DFT results

Heusler Ni₂CuSb(110), film 8.3 angstroms in thickness; MS-B86bl; vacuum work function 4.52 eV
MnPtCuAl(110) (F4̄3m), film 6.4 angstroms in thickness; GGA-PBEsol; vacuum work function 4.68 eV
Fe₂PdAl₂B₂(100) (Cmmm), film 7.2 angstroms in thickness; r²SCAN; vacuum work function 4.42 eV
Ta₄Ir(100) (I4/m), film 10.7 angstroms in thickness; HLE17; vacuum work function 4.16 eV
Hf4InC2Sb (P-6m2), (11-20) surface, 6.7 Å film; GGA-PBEsol; vacuum work function 3.71 eV
MgIn₂Ga₂(100) (P4/mbm), film 10.8 angstroms in thickness; HSE; vacuum work function 4.16 eV
potassium hexafluoroplatinate(V) (KPtF₆) (R3̄m), (112̄0)-oriented surface, film 11.4 angstroms in thickness; HSE; vacuum work function 9.33 eV
Ta₄Mo, (100)-oriented film, t_film ≈ 11 Å, surface ∥ parent {210}_cubic, outermost Ta → Zr; HSE; vacuum work function 3.55 eV
CaYIr(110) (F4̄3m), film 16.6 angstroms in thickness; HSE; vacuum work function 2.99 eV
NaCl-type americium phosphide(001), film 11.2 angstroms in thickness; PBEsol+SOC; vacuum work function 3.67 eV
CaRhPtGa₂(100) (P4/nmm), film 6.4 angstroms in thickness; r²SCAN; vacuum work function 4.14 eV
Ca5ZnIn4, (110) film, about 8 Å thick, with Tl for the outermost In; mBEEF; vacuum work function 3.49 eV
Ir₂CoZn, (100)-oriented film, ≈9 Å thick, Co → Mn substitution at the outermost Co sites; GGA-PBEsol (remark: doubtful); vacuum work function 4.98 eV
Ni7As2Te (I4/mmm), (100) surface, 5.7 Å film; r²SCAN; vacuum work function 4.69 eV
BaScSi(100) (P4/nmm), film 7.2 angstroms in thickness; MGGAC; vacuum work function 2.88 eV
LaRhGe(110) (I4₁md), film 7.6 angstroms in thickness; r²SCAN; vacuum work function 3.47 eV